Calculated properties

| Compound | Space group | System | Theory | Remark | Result |
|---|---|---|---|---|---|
| ε-Ti2N(001) slab | - | 7.6 Å film | DFT (PBEsol) | - | density of states within about 0.2 eV of the Fermi level 0.919 states/eV per atom |
| Ta3Nb3CN2 | P3 | - | r2SCAN meta-GGA | - | density 11.74 g/cm³; mean distance to the nearest neighbour 2.164 Å; lattice constant a 5.335 Å; lattice constant c 4.943 Å; mean distance from N to its 6 nearest neighbours 2.167 Å; mean distance from C to its 6 nearest neighbours 2.174 Å |
| SnGeSi4(100) slab | Imm2 | 8.1 Å film, hydrogen-capped | revPBE | - | calculated band gap 1.0 eV |
| HfSnO4 | I41/amd | Sb_Hf center, 1 in 4 | DFT (PBE) | - | substitution energy 7.3 eV |
| SrCaC2O6 | R-3 | - | DFT (PBEsol) | - | density 3.122 g/cm³; mean distance to the nearest neighbour 1.522 Å; lattice constant a 5.110 Å; lattice constant c 17.48 Å; mean distance from Ca to its 6 nearest neighbours 2.332 Å; mean distance from Sr to its 6 nearest neighbours 2.528 Å |
| Cd6Te5S | P31m | - | DFT (PBEsol) | - | hole mass (harmonic mean over directions) 0.175 m_e; shear modulus (Hill average) 14.03 GPa; Young's modulus (Hill average) 38.06 GPa; highest zone-centre vibration of the computed cell 260.6 cm⁻¹; energy of mixing from CdS and CdTe in the P63mc structure 10.74 meV/atom; Poisson's ratio (Hill average) 0.356 |
| Cd2Zn2SnGeO8 | Pmm2 | - | MACE-MPA-0+D3(BJ) (machine-learned potential) | - | shear modulus (Hill average) 48.46 GPa; Young's modulus (Hill average) 130.4 GPa; highest zone-centre vibration of the computed cell 685.9 cm⁻¹; energy of mixing from CdZnSnO4 and CdZnGeO4 in the Pmma structure 7.856 meV/atom; Poisson's ratio (Hill average) 0.345; longitudinal speed of sound in a polycrystal 5.665 km/s |
| MoSeTe | Pmn21 | sheet, 1 layer | DFT-LDA | doubtful | ionization energy 5.2 eV |
| TiSnO4 | - | slab cut parallel to the (010) plane, about 10 Å thick ({110} on the underlying tetragonal axes) | DFT (PBE) | - | ionization energy 7.1 eV |
| Si4Ge3C | P-43m | - | DFT (PBEsol) | - | density of states within about 0.4 eV of the Fermi level 0.106 states/eV per atom; energy of mixing from SiC and SiGe in the F-43m structure 257.5 meV/atom |
| PtCuSn2 | - | (10-10) film, about 11 Å thick, with Ge for the outermost Sn | DFT-LDA | - | density of states within about 0.2 eV of the Fermi level 0.501 states/eV per atom |
| Ti2Ru2IrRhAl2 | I4mm | Ni substituting for Ir, 1 in 4 | r2SCAN+rVV10 | doubtful: it includes the strain energy of another functional's geometry | substitution energy 1.3 eV |